compound	symmetry	case	method	result	experiment
Mg₂PbSe₂Te	Cmc2₁	-	LAK	electron effective mass m* 0.49 mₑ	-
Co3AgCu4	Cm	+3.38% shear strain between [100] and [010]	r2SCAN	density of states within about 0.2 eV of the Fermi energy 0.497 states/eV per atom; spin polarization around the Fermi energy -43.71 %; largest on-site spin moment 1.954 μB; energy difference ΔE with respect to the unstrained lattice 1.042 meV atom⁻¹; shear stress 0.847 GPa	-
R-phase bismuth ferrite	-	(112̄0)-plane biaxial strain: +2%	WC	largest on-site spin moment 3.492 μB	unstrained BiFeO3 (perovskite, R3c): ordered moment = 3.7 μB (for Fe, neutron diffraction)
Ti₅Cu₃Al₂	P3m1	-	r2SCAN	cell volume per atom 15.2 Å^3/atom	-